Formula & Space group & experiment & Functional & Result \\
\hline
orthorhombic YP$_2$O$_6$F & I2$_1$2$_1$2$_1$ & - & r2SCAN & density 3.24 g/cm³; energy above competing phases 33 meV/atom; cohesive energy 5.82 eV/atom \\
orthorhombic Ca$_2$TiS$_4$ & Pnma & - & r2SCAN+rVV10 & density 2.39 g/cm³; cohesive energy 5.10 eV/atom \\
RuAs & Pnma & - & r2SCAN+rVV10 & density 9.69 g/cm³; cohesive energy 5.20 eV/atom; states at Fermi level 0.171 per eV per atom \\
monoclinic PtSnO$_4$ & P2/m & - & r2SCAN & density 9.10 g/cm³; energy above competing phases 27 meV/atom; cohesive energy 4.60 eV/atom \\
NbSeBr & C2/m & - & r2SCAN+D4 & density 5.62 g/cm³; energy above competing phases 157 meV/atom \\
hexagonal ThRuP & P6$_3$/mmc & - & PBE & density 10.22 g/cm³; energy above competing phases 35 meV/atom; cohesive energy 6.55 eV/atom; states at Fermi level 1.11 per eV per atom \\
tetragonal Sc$_2$HfZr$_4$Ir$_3$ & P4/mbm & - & r2SCAN & density 9.58 g/cm³; cohesive energy 6.53 eV/atom; states at Fermi level 0.70 per eV per atom \\
orthorhombic bismuth chloride (BiCl$_3$) & Immm & BiCl3 (Pna21): density = 4.75 g/cm³ (printed as specific gravity) & r2SCAN+D4 & density 4.34 g/cm³; energy above competing phases 30 meV/atom \\
tetragonal LiScCu$_2$Sb$_2$ & P$\bar{4}$m2 & - & HSE06 & density 6.07 g/cm³ \\
tetragonal OsIrBeB$_2$ & P4/nmm & - & r2SCAN & density 13.96 g/cm³; energy above competing phases 64 meV/atom; cohesive energy 6.62 eV/atom; states at Fermi level 0.20 per eV per atom \\
tetragonal NbZnGa$_2$ & I4/mmm & - & r2SCAN & density 7.94 g/cm³; cohesive energy 3.64 eV/atom; states at Fermi level 0.35 per eV per atom \\
LiMgTcSi & P4/nmm & - & r2SCAN & density 4.56 g/cm³; cohesive energy 3.73 eV/atom; states at Fermi level 0.32 per eV per atom \\